the reaction CH2C(C)CH* → CH2CC* + CH* on Ru(0001) precovered with 3.9 CN per nm² (1.02 nm² cell) was studied in RPBE//rev-vdW-DF2, where its ETS − EIS, with the adsorbed reactant as initial state equals 0.54 eV and its ΔETS relative to the clean surface (gas-phase reference for both) equals 0.54 eV.
Within r2SCAN+rVV10//rev-vdW-DF2, the dissociation of adsorbed NH3 into adsorbed NH2 and H on Br-precovered Mo(110) (6.2 Br atoms per nm²) (supercell area of 1.12 nm²) (remark: the same calculation in rev-vdW-DF2 missed its lab check on clean surfaces' barriers) is found to have an ETS − EIS, with the adsorbed reactant as initial state of 1.05 eV, a reverse barrier referenced to the products adsorbed separately of 1.72 eV and a ΔETS relative to the clean surface (gas-phase reference for both) of 0.27 eV.